| Formula | System | Theory | Remark | Result |
|---|---|---|---|---|
| •N≡Si2Ga dangling bond with an added F, near the interface of Si3N4 on polar-face Al0.25Ga0.75N | 1.1 Å into the amorphous Si3N4 from interface 1, the metal face, (0001), of Al0.25Ga0.75N against Si3N4 | TASK | one site in one model; one charge is only metastable; the glass itself may hold the carrier; a lower structure may be missing; the passivant doesn't stay bonded at the defect; the defect moves or rebonds away from this site; the carrier is trapped on other atoms nearby; the same calculation in HSE06 missed its lab check | (+1/-1) charge transition level above the VBM of Al0.25Ga0.75N 0.38 eV |
| an O vacancy near the interface of Al2O3 on Al0.25Ga0.75N(0001) | 0.8 Å into the amorphous Al2O3 from interface 1, the Ga face, (0001), of Al0.25Ga0.75N against Al2O3, at a site bonded to 2 Al + 1 Ga | r²SCAN | one site in one model; a lower structure may be missing; the same calculation in HSE06 missed its lab check | (+2/0) charge transition level above the VBM of Al0.25Ga0.75N 1.57 eV |